amorphous-phase InGaZnO4, O atom (bonded to 1 In and 2 Ga; 2.89 Å from the defect) at an O vacancy (charge +2; the missing O was bonded to 2 In and 1 Ga; nearest metals In at 2.3 Å, Ga at 2.9 Å, In at 3.0 Å, Ga at 3.7 Å and Ga at 3.8 Å) by r²SCAN (remark: such values missed their lab check; a learned potential made the glass) => quadrupole coupling C_Q of ¹⁷O 4.59 MHz, field-gradient asymmetry η 0.17